Calculated properties

Within HISS, a regular C-C bond near the interface of SiO2 on the polar faces of 4H-SiC (model 4) (1.1 Å into the 4H-SiC from interface 1, the Si face, (0001), of 4H-SiC against SiO2, at a site bonded to 1 C + 3 Si) (remark: one site in one model; a metastable level in HSE06; the defect moves or rebonds away from this site; the same calculation in HSE06 missed its lab check) is found to have an Et − Ev (+2/+1), 4H-SiC of 1.22 eV.